With PBEsol ΔSCF on HSE06 geometries, we obtain for a Si atom (bonded to 3 O at 1.59 to 1.60 Å and 1 F at 1.61 Å; bonded to the added F; 3.4 Å into the amorphous SiO2 from the interface) at an O vacancy with added 2 F (charge 0; 1.8 Å into the amorphous SiO2 from the interface) in a stack of amorphous SiO2 on amorphous InGaZnO4 (model 2) (remark: atoms' shifts narrowly missed their lab check; one small model of the interface; the frozen core made Si's shifts 12% too large in test molecules) a core-level Si 2p binding-energy shift (relative to the mean line inside the amorphous SiO2 without the defect) of -0.04 eV, an initial-state part of the Si 2p shift (relative to the mean line inside the amorphous SiO2 without the defect) of -0.06 eV and a final-state (screening) part of the Si 2p shift (relative to the mean line inside the amorphous SiO2 without the defect) of 0.02 eV.

Calculations on Fe on Ga's site next to In on Ga's site in wurtzite GaN (P63mc) (charge +1, spin 2, about Cs symmetry, nucleus: In with 4 N at 2.09 to 2.16 Å, part of the defect, 3.2 Å from the atom with the most spin) with hybrid DFT (HSE06) (remark: the isotropic part lacks core polarization) yield an isotropic ¹¹⁵In hyperfine coupling a of 33.2 MHz and an axial ¹¹⁵In hyperfine coupling b (A∥ = a + 2b) of -0.44 MHz.